DFT results

## Ru(hfac)2(CO)2 adsorbed on Ru(0001), hfac: hexafluoroacetylacetonate
r2SCAN+rVV10//rev-vdW-DF2 results
remark: the same calculation in rev-vdW-DF2 missed its lab check on binding energies
harmonic Gibbs free energy of adsorption at 10 Pa and 200 °C: -2.86 eV
harmonic Gibbs free energy of adsorption at 10 Pa and 300 °C: -2.51 eV
harmonic Gibbs free energy of adsorption at 10 Pa and 400 °C: -2.16 eV

## parallel-stacked bilayer MoS2 in AbA BcB registry, 8 GPa pressure applied perpendicular to the layers, first letter is the lowest site, anion sites in capitals
rev-vdW-DF2 with spin-orbit coupling results
remark: not checked against measurements
valence band edge Ev at the zone centre relative to the vacuum above the top surface: -5.285 eV
projected weight of the highest-energy valence band state on layer 1 from the bottom: 45 %
projected weight of the highest-energy valence band state on layer 2 from the bottom: 55 %
conduction band edge at K with respect to the vacuum level above the slab: -4.637 eV
share of the CBM partial charge density in layer 1 from the bottom: 100 %
share of the CBM partial charge density in layer 2 from the bottom: 0.00 %

## diamond cubic Si, interstitial vanadium, charge +1, spin 2, about D2d symmetry, nucleus: Si with 4 Si at 2.35 to 2.41 Å and 1 V at 2.74 Å, 2.74 Å from the atom with the most spin, mean of 4 alike
PBEsol on HSE06 geometries results
remark: the ground state is unsure; not a gapped ground state in this method; the isotropic part lacks core polarization
²⁹Si isotropic hf coupling (Axx + Ayy + Azz)/3: 0.95 MHz
²⁹Si dipolar hyperfine coupling T (A∥ = a_iso + 2T): -2.29 MHz

## gaseous Te(tBu)2, name: bis(tert-butyl)tellurium
ωB97X-D3(BJ) results
Hirshfeld charge on Te: 0.04 e
Hirshfeld charge on each tert-butyl ligand: -0.02 e